We ran r2SCAN on BaCuGe3 (space group I4mm, #107) and found that its magnetic moment per atom is 0.0 μB per atom.

We ran r2SCAN+rVV10 on α-K2Hg3Sn2S8 and found that its formation energy per atom is -0.7 eV atom⁻¹.